Computed values

*CH$_2$C(C)CHO + *O → *CH$_2$C(C)CO + *OH on Ru(10$\bar{1}$5) | optB88-vdW//rev-vdW-DF2 (remark: not checked against measurements) | ΔE of reaction with adsorbates at infinite separation 0.33 eV